Computed values

According to r2SCAN+rVV10, the reaction O-H* + Pt(MeCp)Me3 → O-Pt(MeCp)Me2* + CH4 (first ligand exchange) on α-Al$_{2}$O$_{3}$(0001) bearing 15.3 bridging OH per nm² (hydroxylated) (simulation box cross-sectional area: 1.37 nm2) has an E$_{HOMO}$ − E$_{vac}$ of the slab before the reaction step of -5.57 eV, a position of the initial slab's lowest empty electronic state relative to E$_{vac}$ of -0.60 eV, a vacuum-referenced highest occupied level of the reacted slab once any volatile product has desorbed of -5.31 eV and a lowest unoccupied energy level of the product slab with respect to vacuum, without any gaseous by-product of -2.05 eV.
At the r2SCAN+rVV10 level, the etch step (*N)2(*NH)Zr(NH2) + HF(g) + H2O(g) → (*N)2(*NH)ZrF + H2O(g) + NH3(g) (HF replacing NH2, with H2O as the proton's relay; Zr in place of the reacting Si atom; the site also has a dative bond to *NH) on β-Si3N4(0001) with 6.0 NH2 and 6.0 NH per nm² (1.50 nm² cell) shows an E$_{HOMO}$ − E$_{vac}$ of the slab before reaction of -4.28 eV, a lowest unoccupied orbital energy of the initial slab on the absolute vacuum scale of -0.63 eV, a vacuum-referenced energy of the slab's highest occupied state after reaction and desorption of any volatile product of -4.55 eV and a vacuum-aligned lowest unoccupied level of the product slab, free of gaseous products of -0.72 eV.
According to r2SCAN+rVV10, the reaction O-H* + O-SiMe(OMe)2* → (O)2SiMe(OMe)* + MeOH (later ligand exchange; following O-H* + SiMe(OMe)3 → O-SiMe(OMe)2* + MeOH; the grafted Si is bonded to one O of the surface) on a-SiO$_{2}$ (4.1 OH/nm²) (simulation box cross-sectional area: 1.45 nm2) (remark: one patch of a glass that a learned potential made) has an E$_{HOMO}$ − E$_{vac}$ of the slab before the reaction step of -7.55 eV, a position of the initial slab's lowest empty electronic state relative to E$_{vac}$ of -1.31 eV and a transition-state shift in the cell's outward dipole with respect to the surface before the reaction step of -0.11 e Å.
According to r2SCAN+rVV10, the etch step *YBr + HBr(g) → *YBr-Br + H (on 1 O) (HBr splitting its H-Br bond; once the site has reacted with 1 HBr) on pristine bixbyite Y$_{2}$O$_{3}$(111) (simulation box with 1.94 nm² in-plane area) has an E$_{HOMO}$ − E$_{vac}$ of the slab before reaction of -5.81 eV, a lowest unoccupied orbital energy of the initial slab on the absolute vacuum scale of -2.29 eV and a Δμ$_{z}$ per cell (surface with adsorbed products − initial surface, z pointing out of the surface) of -0.67 e Å.
At the r2SCAN+rVV10 level, the etch step (*Ge)SiH3 + HF(g) → *GeH + SiH3F(g) (HF breaking the last Si-Ge back bond) on slab of Ge(111) whose top-layer atoms are each capped with one H (simulation box with 1.25 nm² in-plane area) (remark: its k-points omit Γ, so the gap may be too wide) shows an E$_{HOMO}$ − E$_{vac}$ of the slab before reaction of -4.67 eV, a lowest unoccupied orbital energy of the initial slab on the absolute vacuum scale of -3.19 eV and a vacuum-referenced energy of the slab's highest occupied state after reaction and desorption of any volatile product of -4.69 eV.
At the r2SCAN+rVV10 level, the reaction O-AlMeCl* + H2O → O-AlCl(OH)* + CH4 (co-reactant's ligand exchange; following O-H* + AlMe2Cl → O-AlMeCl* + CH4; the grafted Al is bonded to two O and one OH of the surface) on hydroxylated monoclinic ZrO$_{2}$(001), with 7.5 bridging OH per nm² (simulation box cross-sectional area: 1.07 nm2) shows a vacuum-referenced highest occupied level of the reacted slab once any volatile product has desorbed of -7.26 eV, a lowest unoccupied energy level of the product slab with respect to vacuum, without any gaseous by-product of -3.15 eV and an outward dipole of the supercell after the reaction and removal of any gaseous by-product, minus that of the pre-reaction surface of 0.01 e Å.
At the r2SCAN+rVV10 level, the etch step *TiF2 + HF(g) → *TiF2-F + H (on 1 O) (HF splitting its H-F bond) on anatase TiO$_{2}$(101), fluorinated, with 5.2 terminal F and 5.2 bridging F nm⁻² (simulation box with 1.16 nm² in-plane area) shows an E$_{HOMO}$ − E$_{vac}$ of the slab before reaction of -9.69 eV, a lowest unoccupied orbital energy of the initial slab on the absolute vacuum scale of -6.76 eV and a difference in outward supercell dipole between the transition state and the starting surface (TS minus surface) of -0.02 e Å.
At the r2SCAN+rVV10 level, the reaction ZrCl4 → ZrCl3* + Cl* (dissociative adsorption) on pristine amorphous InGaZnO$_{4}$ (simulation box cross-sectional area: 1.16 nm2) (remark: one patch of a glass that a learned potential made) shows an E$_{HOMO}$ − E$_{vac}$ of the slab before the reaction step of -7.24 eV, a position of the initial slab's lowest empty electronic state relative to E$_{vac}$ of -5.32 eV and a transition-state shift in the cell's outward dipole with respect to the surface before the reaction step of -0.30 e Å.
At the r2SCAN+rVV10 level, the etch step CF4(g) → CF3 (on 1 O) + F (on 1 Sn) (CF4 breaking its C-F bond) on bare (110) surface of rutile SnO$_{2}$ (simulation box with 1.29 nm² in-plane area) (remark: sensitive to the slab's thickness) shows an E$_{HOMO}$ − E$_{vac}$ of the slab before reaction of -7.83 eV, a lowest unoccupied orbital energy of the initial slab on the absolute vacuum scale of -6.43 eV and a difference in outward supercell dipole between the transition state and the starting surface (TS minus surface) of 0.90 e Å.
At the r2SCAN+rVV10 level, the reaction ZnEt2 → ZnEt* + Et* (dissociative adsorption) on monoclinic HfO$_{2}$($\bar{1}$11), bare (simulation box cross-sectional area: 1.31 nm2) shows an E$_{HOMO}$ − E$_{vac}$ of the slab before the reaction step of -6.86 eV, a position of the initial slab's lowest empty electronic state relative to E$_{vac}$ of -2.34 eV and a transition-state shift in the cell's outward dipole with respect to the surface before the reaction step of 0.13 e Å.
According to r2SCAN+rVV10, the reaction AlCl3(g) → AlCl2* + Cl* (dissociative adsorption; AlCl2 goes to the C atom and Cl to the Si atom) at two bonded surface atoms (bare Si and bare C) on otherwise hydrogen-covered (11$\bar{2}$0) face of 4H-SiC (simulation box cross-sectional area: 1.07 nm2) (remark: its k-points omit Γ, so the gap may be too wide) has an E$_{HOMO}$ − E$_{vac}$ of the slab before the reaction step of -5.06 eV and a position of the initial slab's lowest empty electronic state relative to E$_{vac}$ of -3.04 eV.
At the r2SCAN+rVV10 level, the etch step H(g) → H (on the site's neighbour Si), with the surface's Ge-Si parted (the first reaction of H• near the Ge-Si back bond of (*Si)2(*SiCl)GeCl) on (2×1)-reconstructed Si$_{0.5}$Ge$_{0.5}$(100) surface with each dimer atom terminated by one chlorine atom (near the site: one Si that starts bonded to Si at 2.34, Ge at 2.39, Ge at 2.40 and Ge at 2.40 Å, 1.22 nm² cell) (remark: its k-points omit Γ, so the gap may be too wide; one random arrangement of the alloy) shows an E$_{HOMO}$ − E$_{vac}$ of the slab before reaction of -6.30 eV and a lowest unoccupied orbital energy of the initial slab on the absolute vacuum scale of -4.82 eV.
According to r2SCAN+rVV10, the etch step (*Si)2(*SiI)SiI + Cl2(g) → (*Si)2SiICl + *SiICl (Cl2 breaking the Si-Si dimer bond) on (2×1)-reconstructed Si(100) surface with each dimer atom capped by a single I (simulation box with 1.18 nm² in-plane area) (remark: includes the strain of a crowded layer; its k-points omit Γ, so the gap may be too wide) has an E$_{HOMO}$ − E$_{vac}$ of the slab before reaction of -5.53 eV and a lowest unoccupied orbital energy of the initial slab on the absolute vacuum scale of -4.13 eV.
At the r2SCAN+rVV10 level, the reaction Si2H6(g) → SiH3* + SiH3* (dissociative adsorption; SiH3 goes to the Al adatom and SiH3 to the Al rest atom) at an adatom and the nearest rest atom (bare Al and bare Al) on clean AlN(0001)-(2×2) surface with Al adatoms (simulation box cross-sectional area: 1.00 nm2) (remark: its k-points omit Γ, so the gap may be too wide) shows an E$_{HOMO}$ − E$_{vac}$ of the slab before the reaction step of -4.51 eV and a position of the initial slab's lowest empty electronic state relative to E$_{vac}$ of -3.00 eV.